YZr2N3 [P4/mmm], spin-orbit: if heavy; anisotropic Eliashberg theory in r2SCAN; T_c (anisotropic Eliashberg, r2SCAN, any SOC correction included): 13.7 K
CuRuSe4 [P21/c], spin-orbit: if heavy; anisotropic Eliashberg theory in r2SCAN; T_c (anisotropic Eliashberg, r2SCAN, any SOC correction included): 0.0 K